With DFT (PBEsol), we obtain for Zn8S6TeSe (Pm, #6) a mean atomic volume of 20.6 Å³/atom.
Calculations on Ir8AgPtCu2 (Imm2) with HSE06 hybrid DFT yield a mean atomic volume of 14.0 Å³/atom.